First-principles data

Q: What does r2SCAN give for Si on Al's site next to a vacancy of Al in theta-Al2O3 (space group C2/m) (charge -2, C2h symmetry, atom: the defect's Si, with 6 O as neighbours)?
A: The single-atom (Einstein) wavenumber (stiffest axis, with all other atoms held) is 646 cm-1, the single-atom (Einstein) wavenumber (middle axis, with all other atoms held) is 489 cm-1 and the single-atom (Einstein) wavenumber (softest axis, with all other atoms held) is 423 cm-1.

Q: What does r2SCAN give for the S_Si-F_i complex in silicon-I (charge 0, C1 but nearly Cs symmetry, atom: the defect's S, with 3 Si and 1 F as neighbours) (remark: a nearby empty level may soften the modes too much)?
A: The single-atom (Einstein) wavenumber (stiffest axis, with all other atoms held) is 274 cm-1, the single-atom (Einstein) wavenumber (middle axis, with all other atoms held) is 267 cm-1 and the single-atom (Einstein) wavenumber (softest axis, with all other atoms held) is 249 cm-1.

Q: What does r2SCAN give for the Si_Ge-Si_Ge complex in α-quartz germania (charge 0, C1 symmetry, atom: one of the defect's two Si, with 4 O as neighbours)?
A: The single-atom (Einstein) wavenumber (stiffest axis, with all other atoms held) is 684 cm-1, the single-atom (Einstein) wavenumber (middle axis, with all other atoms held) is 662 cm-1 and the single-atom (Einstein) wavenumber (softest axis, with all other atoms held) is 646 cm-1.

Task: estimate the PBEsol at r²SCAN's lattice result for the O_N-V_Al complex in w-aluminum nitride (charge 0, Cs symmetry, atom: the defect's O, with 3 Al as neighbours) (remark: the ground state's spin is unsure).
Answer: single-atom (Einstein) wavenumber (stiffest axis, with all other atoms held) 605 cm-1

Q: What does PBEsol at r²SCAN's lattice give for Mg on Zr's site in monoclinic ZrO2 (space group P21/c) (charge -2, C1 symmetry, atom: the defect's Mg, with 7 O as neighbours)?
A: The single-atom (Einstein) wavenumber (stiffest axis, with all other atoms held) is 302 cm-1.

Task: estimate the r2SCAN result for W on Hf's site next to interstitial H in monoclinic HfO2 (space group P21/c) (charge 0, C1 symmetry, atom: the defect's H, with 1 W and 1 Hf as neighbours).
Answer: single-atom (Einstein) wavenumber (stiffest axis, with all other atoms held) 2149 cm-1, single-atom (Einstein) wavenumber (middle axis, with all other atoms held) 1236 cm-1 and single-atom (Einstein) wavenumber (softest axis, with all other atoms held) 1040 cm-1

Task: estimate the r2SCAN result for the N_O-Sn_In complex in bixbyite indium(III) oxide (charge +1, C1 symmetry, atom: the defect's N, with 1 Sn and 3 In as neighbours).
Answer: single-atom (Einstein) wavenumber (stiffest axis, with all other atoms held) 604 cm-1, single-atom (Einstein) wavenumber (middle axis, with all other atoms held) 464 cm-1 and single-atom (Einstein) wavenumber (softest axis, with all other atoms held) 353 cm-1

Task: estimate the r2SCAN result for a P_Ga center in zinc blende gallium arsenide (space group F-43m) (charge +2, Td symmetry, atom: the defect's P, with 4 As as neighbours).
Answer: single-atom (Einstein) wavenumber (stiffest axis, with all other atoms held) 310 cm-1, single-atom (Einstein) wavenumber (middle axis, with all other atoms held) 310 cm-1 and single-atom (Einstein) wavenumber (softest axis, with all other atoms held) 310 cm-1

Q: What does r2SCAN give for the As_Si-N_i complex in 4H-silicon carbide (4H polytype, charge 0, C1 symmetry, atom: the defect's N, with 1 C and 3 Si as neighbours)?
A: The single-atom (Einstein) wavenumber (stiffest axis, with all other atoms held) is 1109 cm-1, the single-atom (Einstein) wavenumber (middle axis, with all other atoms held) is 673 cm-1 and the single-atom (Einstein) wavenumber (softest axis, with all other atoms held) is 359 cm-1.

Task: estimate the r2SCAN result for the Al_Si-F_O complex in sinoite (disilicon dinitride oxide) (charge 0, C1 symmetry, atom: the defect's Al, with 3 N and 1 F as neighbours).
Answer: single-atom (Einstein) wavenumber (stiffest axis, with all other atoms held) 584 cm-1, single-atom (Einstein) wavenumber (middle axis, with all other atoms held) 561 cm-1 and single-atom (Einstein) wavenumber (softest axis, with all other atoms held) 400 cm-1

Q: What does r2SCAN give for the Al_La-F_O complex in A-lanthana (charge +1, at a 6-fold site of O, Cs symmetry, atom: the defect's Al, with 4 O as neighbours)?
A: The single-atom (Einstein) wavenumber (stiffest axis, with all other atoms held) is 505 cm-1, the single-atom (Einstein) wavenumber (middle axis, with all other atoms held) is 502 cm-1 and the single-atom (Einstein) wavenumber (softest axis, with all other atoms held) is 454 cm-1.

Task: estimate the r2SCAN result for interstitial H in ZnTe (space group F-43m) (charge -1, C2v symmetry, atom: the defect's H, with 2 Zn as neighbours).
Answer: single-atom (Einstein) wavenumber (stiffest axis, with all other atoms held) 1372 cm-1, single-atom (Einstein) wavenumber (middle axis, with all other atoms held) 1117 cm-1 and single-atom (Einstein) wavenumber (softest axis, with all other atoms held) 677 cm-1

Task: estimate the HSE06 at r²SCAN's lattice result for Al on Sc's site next to F on O's site in cubic Sc2O3 (space group Ia-3) (charge -1, C1 symmetry, atom: the defect's Al, with 5 O and 1 F as neighbours).
Answer: single-atom (Einstein) wavenumber (stiffest axis, with all other atoms held, 80-site cell, one k-point) 440 cm-1

Task: estimate the r2SCAN result for the C_O-Ga_Hf complex in ordered Hf0.5Zr0.5O2 (space group Pc) (polar orthorhombic phase, Hf and Zr in alternate (001) planes, charge +3, at a 3-fold site of O, C1 symmetry, atom: the defect's C, with 3 O, 1 Ga, 1 Hf and 1 Zr as neighbours) (remark: the structure may be metastable in r2SCAN).
Answer: single-atom (Einstein) wavenumber (stiffest axis, with all other atoms held) 1037 cm-1, single-atom (Einstein) wavenumber (middle axis, with all other atoms held) 811 cm-1 and single-atom (Einstein) wavenumber (softest axis, with all other atoms held) 759 cm-1

Task: estimate the r2SCAN result for the N_O-Nb_Sn complex in cassiterite (tin dioxide) (charge 0, Cs symmetry, atom: the defect's N, with 1 Nb and 2 Sn as neighbours).
Answer: single-atom (Einstein) wavenumber (stiffest axis, with all other atoms held) 828 cm-1, single-atom (Einstein) wavenumber (middle axis, with all other atoms held) 570 cm-1 and single-atom (Einstein) wavenumber (softest axis, with all other atoms held) 353 cm-1

Task: estimate the r2SCAN result for Ga on Zn's site next to N on O's site in wurtzite ZnO (space group P63mc) (charge 0, Cs symmetry, atom: the defect's N, with 1 Ga and 3 Zn as neighbours).
Answer: single-atom (Einstein) wavenumber (stiffest axis, with all other atoms held) 691 cm-1, single-atom (Einstein) wavenumber (middle axis, with all other atoms held) 570 cm-1 and single-atom (Einstein) wavenumber (softest axis, with all other atoms held) 556 cm-1

Q: What does r2SCAN give for Be on Al's site next to Te on As's site in zinc-blende AlAs (space group F-43m) (charge 0, C3v symmetry, atom: the defect's Be, with 3 As and 1 Te as neighbours)?
A: The single-atom (Einstein) wavenumber (stiffest axis, with all other atoms held) is 476 cm-1, the single-atom (Einstein) wavenumber (middle axis, with all other atoms held) is 476 cm-1 and the single-atom (Einstein) wavenumber (softest axis, with all other atoms held) is 366 cm-1.

Q: What does PBEsol at r²SCAN's lattice give for a N_B center in cubic boron nitride (charge 0, C3v symmetry, atom: the defect's N, with 3 N as neighbours)?
A: The single-atom (Einstein) wavenumber (stiffest axis, with all other atoms held) is 984 cm-1.

Q: What does r2SCAN give for the N_P-H_i complex in cubic gallium phosphide (charge 0, C3v symmetry, atom: the defect's H, with 1 N as neighbours)?
A: The single-atom (Einstein) wavenumber (stiffest axis, with all other atoms held) is 2748 cm-1, the single-atom (Einstein) wavenumber (middle axis, with all other atoms held) is 942 cm-1 and the single-atom (Einstein) wavenumber (softest axis, with all other atoms held) is 941 cm-1.

Q: What does r2SCAN give for the S_C-S_C complex in diamond (carbon) (charge +1, C2h symmetry, atom: the other of the defect's two S, with 3 C and 1 S as neighbours)?
A: The single-atom (Einstein) wavenumber (stiffest axis, with all other atoms held) is 864 cm-1, the single-atom (Einstein) wavenumber (middle axis, with all other atoms held) is 541 cm-1 and the single-atom (Einstein) wavenumber (softest axis, with all other atoms held) is 529 cm-1.

Q: What does r2SCAN give for O on Se's site next to O on Se's site in 2H-WSe2 (space group P63/mmc) (2H polytype, at the measured lattice, charge 0, D3h symmetry, atom: one of the defect's two O, with 3 W and 1 O as neighbours)?
A: The single-atom (Einstein) wavenumber (stiffest axis, with all other atoms held) is 582 cm-1, the single-atom (Einstein) wavenumber (middle axis, with all other atoms held) is 462 cm-1 and the single-atom (Einstein) wavenumber (softest axis, with all other atoms held) is 460 cm-1.

Task: estimate the r2SCAN result for the B_Ga-N_i complex in wurtzite gallium nitride (charge +3, Cs symmetry, atom: the defect's B, with 3 N as neighbours).
Answer: single-atom (Einstein) wavenumber (stiffest axis, with all other atoms held) 990 cm-1, single-atom (Einstein) wavenumber (middle axis, with all other atoms held) 983 cm-1 and single-atom (Einstein) wavenumber (softest axis, with all other atoms held) 627 cm-1

Task: estimate the r2SCAN result for the Bi_Ge-C_Ge complex in diamond-cubic germanium (at the measured lattice, charge -1, C3v symmetry, atom: the defect's C, with 3 Ge and 1 Bi as neighbours) (remark: the structure may be metastable in r2SCAN; may depend on the cell's size and k-points).
Answer: single-atom (Einstein) wavenumber (stiffest axis, with all other atoms held) 566 cm-1, single-atom (Einstein) wavenumber (middle axis, with all other atoms held) 566 cm-1 and single-atom (Einstein) wavenumber (softest axis, with all other atoms held) 243 cm-1